DFT results

At the r²SCAN level, the (100) surface of Y2Pt3CuSi4 [P-4m2] (ending in YPtCuSi2 over YPt2Si2) shows a work function Φ of 4.30 eV. At the r²SCAN level, a (001)-oriented surface of SrCa6Ag2 [C2/m] (top layer Sr, then Ca) shows a work function Φ of 2.59 eV. At the r²SCAN level, a (110)-oriented surface of Y2Co3Si5 [Ibam] (top layer half a layer of Y, then Si) shows a work function Φ of 3.84 eV. At the r²SCAN level, a V_O^{0} center in Cu3Mg2SbO6 [R-3c] (O-rich limit) shows a ΔE_f without atomic relaxation of 5.08 eV and a change in total magnetic moment of 0.0 μB. At the r2SCAN with HSE06 band edges level, F on O's site in BaMg3(CO3)4 [R32] (site 9e at 0.87 0 0.5, in the growth that favours it most) shows a formation energy at the VBM for charge state +1 of -1.20 eV, a formation energy at the VBM for charge state 0 of 2.29 eV and a formation energy at the VBM for charge state -1 of 6.42 eV. According to r2SCAN+U, a (11-20)-oriented surface of TiNb3O6 [R-3] (top layer O, then O (out of NbO2), NbO (out of NbO2) and NbO, from the bulk band edges) has an electron affinity of 4.49 eV. At the HSE06 level, O vacancy in Hf3ZrO8 [I-42m] (site 8i at 0.25 0.25 0.35) (remark: further charges may be stable) shows a charge-state transition level (2+/0) referenced to the VBM of 4.65 eV and a charge-state transition level (2+/0) under the CBM of 1.53 eV. At the r²SCAN level, a (100)-oriented surface of YScIr2 [P4/mmm] (top layer YSc, then 2 Ir and, on the other side, top layer 2 Ir, then YSc) shows a mean surface excess energy per unit area of 2.40 J/m^2 and a mean direction-averaged surface stress (tensile positive) of -0.2 N/m. According to r²SCAN, the dilute limit of Al doping in TiRu3O8 [Immm] (remark: it replaces Ti; with a chemical potential of -7.78 eV for the replaced atom) has an E_sol relative to the pure solute element of -6.45 eV. According to HSE06, a random mixed crystal of Zr0.75Hf0.25SiO4 [I41/amd] has a calculated band gap with SOC of 6.56 eV, a calculated minimum direct band gap of 6.84 eV and a calculated band-gap bowing of 0.81 eV. According to r2SCAN+rVV10, a (101)-oriented surface of YZrSb [I4/mmm] (top layer Sb, then Zr and, on the other side, top layer Y, then Zr) has a mean surface excess energy per unit area of 1.56 J/m^2 and a mean direction-averaged surface stress (tensile positive) of 1.5 N/m. At the r2SCAN+rVV10 level, a V_Te^{0} center in ZnMoTeO6 [P21212] (Te-rich limit) shows an energy of formation of 6.20 eV. According to r2SCAN+rVV10 with HSE06 band edges, a V_S center in rock-salt strontium sulphide [Fm-3m] (remark: further charges may be stable) has a number of unpaired electrons in the +2 charge state of 0.00, a number of unpaired electrons in the +1 charge state of 1 and a number of unpaired electrons in the 0 charge state of 0.00. According to r²SCAN, the (10-11) surface of Ca10Pt7Si3 [P63/mcm] (ending in Ca over Pt, Ca, Ca and Ca) has a work function Φ of 2.81 eV. According to DD-RSH-CAM, a H_i center in KInBr4 (potassium tetrabromoindate) [Pnna] has a charge-state transition level (1+/1-) referenced to the VBM of 3.86 eV and a charge-state transition level (1+/1-) under the CBM of 2.04 eV. At the r2SCAN+rVV10 with HSE06 band edges level, a Te_Cd center in ordered Mg0.5Cd0.5Te [Pmc21] shows a charge-state transition level (2+/1+) referenced to the VBM of 0.29 eV, a charge-state transition level (2+/1+) under the CBM of 2.13 eV, a charge-state transition level (1+/0) referenced to the VBM of 0.60 eV, a charge-state transition level (1+/0) under the CBM of 1.81 eV, a charge-state transition level (0/2-) referenced to the VBM of 1.58 eV and a charge-state transition level (0/2-) under the CBM of 0.83 eV. According to r2SCAN+rVV10, the (10-1) surface of SnSbSe3 [P21/m] (ending in Se over Sn) has a perpendicular relaxation of the outermost selenium atoms away from the slab's central plane of 0.01 Å. According to r2SCAN with HSE06 band edges, a V_Nb center in LaMg2NbN4 [Pmn21] (under the most favorable growth conditions for the defect) (remark: further charges may be stable) has an E_form (E_F at midgap) of 5.65 eV. At the r2SCAN with HSE06 band edges level, a Mg_Cu center in stannite Cu2HgSnS4 (under the most favorable growth conditions for the defect) shows a formation energy at the VBM for charge state +1 of 0.05 eV and a formation energy at the VBM for charge state 0 of 0.74 eV. According to HSE06, the (110) surface of Tl4S3 [P21/c] (ending in 3 Tl over TlS2, from the bulk band edges) has an IP of 4.75 eV. According to r²SCAN, a (001)-oriented surface of Ti3SiN [Cmcm] (top layer TiSi, then Ti) has a work function Φ of 4.05 eV. According to DD-RSH-CAM, a Mo_Tc center in scheelite-type potassium pertechnetate (remark: further charges may be stable) has a charge-state transition level (1+/0) referenced to the VBM of 3.42 eV, a charge-state transition level (1+/0) under the CBM of 3.69 eV, a charge-state transition level (0/1-) referenced to the VBM of 3.97 eV and a charge-state transition level (0/1-) under the CBM of 3.14 eV. At the r2SCAN+rVV10 level, GaSnSe3 [Cmc21] shows a calculated band gap with SOC of 0.00 eV. At the r²SCAN level, a (001)-oriented surface of CuMg2O3 [C2/m] (top layer Mg, then O) shows a perpendicular relaxation of the outermost magnesium atoms away from the slab's central plane of -0.09 Å. According to r2SCAN+rVV10, a (01-120)-oriented surface of ordered Mg0.2Cd0.8S [R3m] (top layer MgCd4S5, then MgCd4S5, from the bulk band edges) has an IP of 6.23 eV. At the HSE06 level, Mg on Zr's site next to Y on Zr's site in monoclinic ZrO2 [P21/c] (remark: the host may rearrange around Mg_Zr–Y_Zr(+2); shallow levels aren't counted) shows a highest stable q of 2 e. According to r²SCAN, a (10-14)-oriented surface of GdNiP [P63/mmc] (top layer NiP, then 2 Gd) has an E_surf of 1.39 J/m^2. At the r2SCAN+rVV10 with HSE06 band edges level, a F_S center in Ag2HgGeTe2S2 [C2] (under the most favorable growth conditions for the defect) shows a formation energy at the VBM for charge state +1 of 0.37 eV, a formation energy at the VBM for charge state 0 of 1.23 eV and a formation energy at the VBM for charge state -1 of 2.10 eV. At the r²SCAN level, a (10-12)-oriented surface of MgSiTeO6 [P-31c] (top layer 2 O, then O) shows an occupied surface-state energy relative to the VBM of 1.00 eV, an empty surface state depth below E_C of 0.79 eV and an isotropic surface stress f (tensile positive) of 0.6 N/m. According to r2SCAN with HSE06 band edges, a Dy_La center in X1-lanthanum oxyorthosilicate (at (0.01, 0.12, 0.23) on a 4e lattice site) (remark: further charges may be stable) has a ZPL energy for electron capture by the +1 charge state of 5.41 eV, a relaxation energy for electron capture in charge state +1 of 1.22 eV, a mean energy of the phonons coupled to electron capture by a center of charge +1 of 40 meV, a lower-bound estimate of the Huang–Rhys parameter S for electron trapping in charge state +1 of 30.5, a classical NMP barrier (e⁻ capture, initial charge state +1) of 3.58 eV and an emission peak energy for radiative electron capture in charge state +1 of 4.18 eV. According to r²SCAN, the (111) surface of CaCr2Al20 [Fd-3m] (ending in Ca over 3 Al and, on the other side, ending in 3 Al over 3 Al and 6 Al) has a mean surface excess energy per unit area of 0.97 J/m^2 and a mean direction-averaged surface stress (tensile positive) of 2.3 N/m. At the r²SCAN level, Sc3Cu2Al [P4/mmm] shows a shortest Sc–Cu bond length of 2.77 Å and a shortest Sc–Al bond length of 2.93 Å.